According to HSE06, Ag2Cd2I12Mg3 in P2/m has a formation energy of -0.87 eV per atom.
At the r²SCAN+rVV10 level, F5H5Hg4O4 in P21 shows a formation energy of -1.21 eV per atom.
At the r²SCAN level, LiS8Ti4 in F-43m shows a formation energy of -1.54 eV per atom.
According to r²SCAN, N4Si2Ti in R-3m has a formation energy of -1.30 eV per atom.